hydroxylated α-Al2O3(1-102) surface with 4.1 terminal and 4.1 bridging OH groups per nm², surface Al atom (bonded to 5 O, and to Cl of the adsorbate; 1.7 Å below the adsorbate-free surface's top heavy atom; one of 2 alike) beside intact adsorbed HfCl4, 0.82 nm⁻² coverage; PBEsol ΔSCF on r2SCAN+rVV10 geometries (remark: its lab check passed, but had no case like this; its calibration, in a metal, may not carry over; a bond of the surface opens); Al 2p3/2 BE (vs. E_vac of the adsorbate-free surface, one-point calibration to experiment): 78.73 eV
bare Al(111) slab, surface Al atom (bonded to 9 Al, and to I of the adsorbate; 0.2 Å above the adsorbate-free surface's top heavy atom; one of 2 alike) beside intact adsorbed SiH2I2, 0.91 nm⁻² coverage; RPBE ΔSCF on r2SCAN+rVV10 geometries (remark: its lab check passed, but had no case like this); Al 2p3/2 binding energy (referenced to the Fermi level, calibrated to one measured line): 72.94 eV; Al 2p3/2 binding energy shift relative to the substrate peak: 0.30 eV